Task: estimate the PBEsol, on the structure from r2SCAN+U, of the electrons alone, at long wavelengths result for F5 Fe1 Sc1 (C2/c).
Answer: refractive index in PBEsol 1.664 and birefringence in PBEsol 0.033

Task: estimate the PBEsol, on the structure from r2SCAN, of the electrons alone, at long wavelengths result for Au3 Gd1 O6 (P-3m1).
Answer: refractive index in PBEsol 2.556 and birefringence in PBEsol 0.571

Task: estimate the PBEsol, on the structure from r2SCANh, of the electrons alone, at long wavelengths result for O12 Tm2 W3 (Pba2).
Answer: refractive index in PBEsol 1.823 and birefringence in PBEsol 0.048